Calculated properties

Calculations on an O atom (neighbours Ga at 1.79 Å (which has 3 O), Zn at 1.94 Å (4 O), Zn at 1.95 Å (4 O); 3.01 Å from the defect) at an O vacancy (charge +1; the missing O was bonded to 2 Ga and 1 Zn; nearest metals Ga at 1.7 Å, Zn at 1.9 Å, In at 2.8 Å, Ga at 2.8 Å and In at 3.4 Å) in non-crystalline InGaZnO4 with HSE06 on r2SCAN geometries (remark: a learned potential made the glass; this form is never the stable one in HSE06) yield a s contribution to the local spin moment in the PAW sphere of 0.005 electrons and a p-electron spin moment of the atom within its PAW sphere of 0.062 electrons.
With r²SCAN, we obtain for a Zn atom (neighbours O at 1.95, 1.97, 1.99 and 2.10 Å; nearest metal Zn at 3.11 Å; 4.13 Å from the defect) at interstitial H (charge 0; as H on metal; nearest metals Zn at 1.8 Å, Ga at 2.4 Å, Ga at 2.6 Å, Ga at 3.1 Å and Ga at 3.3 Å) in amorphous In-Ga-Zn-O (In:Ga:Zn = 1:3:2) (remark: a learned potential made the glass; this form is never the stable one in HSE06) a s contribution to the local spin moment in the PAW sphere of 0.000 electrons, a p-electron spin moment of the atom within its PAW sphere of 0.001 electrons and a net spin of d character in the atom's projector augmented-wave sphere of 0.005 electrons.
Calculations on an O atom (neighbours Ga at 1.80 Å (which has 4 O), Ga at 1.81 Å (5 O), Ga at 1.89 Å (4 O); 2.72 Å from the defect) at an O vacancy (charge +1; the missing O was bonded to 3 Ga; nearest metals Ga at 1.7 Å, Ga at 1.9 Å, Ga at 2.4 Å, Ga at 3.3 Å and Ga at 3.6 Å) in non-crystalline Ga2O3 with HSE06 on r2SCAN geometries (remark: a learned potential made the glass; this form is never the stable one in HSE06) yield a s contribution to the local spin moment in the PAW sphere of 0.007 electrons and a p-electron spin moment of the atom within its PAW sphere of 0.035 electrons.
With LAK on r2SCAN geometries, we obtain for a Zn atom (neighbours O at 1.91, 1.91 and 2.00 Å; nearest metal Zn at 2.80 Å; 4.52 Å from the defect) at an O vacancy (charge +1; the missing O was bonded to 2 Ga and 1 Zn; nearest metals Ga at 1.9 Å, Zn at 1.9 Å, Ga at 2.5 Å, Zn at 3.0 Å and Ga at 3.4 Å) in amorphous GaZnO_x (Ga/Zn = 1/1) (remark: a learned potential made the glass; this form is never the stable one in HSE06) a s contribution to the local spin moment in the PAW sphere of 0.001 electrons, a p-electron spin moment of the atom within its PAW sphere of 0.001 electrons and a net spin of d character in the atom's projector augmented-wave sphere of 0.001 electrons.
Calculations on an O atom (neighbours Ga at 1.84 Å (which has 5 O), Ga at 1.89 Å (3 O), Zn at 1.97 Å (5 O); 3.1 Å from the defect) at an O vacancy holding one H (charge 0; as H on metal; the missing O was bonded to 2 Ga and 1 Zn; nearest metals Ga at 1.9 Å, Ga at 2.0 Å, Zn at 2.3 Å, Ga at 3.2 Å and Ga at 3.3 Å) in amorphous Ga-Zn oxide (Ga:Zn = 5:1) with HSE06 on r2SCAN geometries (remark: a learned potential made the glass; it may ionize in a larger cell; this form is never the stable one in HSE06) yield a s contribution to the local spin moment in the PAW sphere of 0.008 electrons and a p-electron spin moment of the atom within its PAW sphere of 0.047 electrons.
Calculations on an O atom (neighbours Zn at 1.99 Å (which has 4 O), In at 2.03 Å (4 O), In at 2.33 Å (4 O), In at 2.38 Å (6 O); 3.02 Å from the defect) at an O vacancy (charge +1; the missing O was bonded to 3 In; nearest metals In at 2.1 Å, In at 2.3 Å, In at 3.0 Å, Zn at 3.4 Å and Zn at 3.4 Å) in amorphous In-Ga-Zn-O (In:Ga:Zn = 3:1:2) with r²SCAN (remark: a learned potential made the glass; it may ionize in a larger cell; this form is never the stable one in HSE06) yield a s contribution to the local spin moment in the PAW sphere of 0.010 electrons and a p-electron spin moment of the atom within its PAW sphere of 0.087 electrons.
Calculations on an O atom (neighbours In at 2.07 Å (which has 4 O), Zn at 2.10 Å (5 O), In at 2.12 Å (5 O), In at 2.16 Å (5 O); 2.83 Å from the defect) with the most spin in its sphere at an O vacancy (charge +1; the missing O was bonded to 3 In; nearest metals In at 2.2 Å, In at 2.2 Å, In at 2.4 Å, Zn at 3.2 Å and Zn at 3.4 Å) in amorphous InZnO_x (In/Zn = 1/1) with HSE06 on r2SCAN geometries (remark: a learned potential made the glass; it may ionize in a larger cell; this form is never the stable one in HSE06) yield a s contribution to the local spin moment in the PAW sphere of 0.011 electrons and a p-electron spin moment of the atom within its PAW sphere of 0.080 electrons.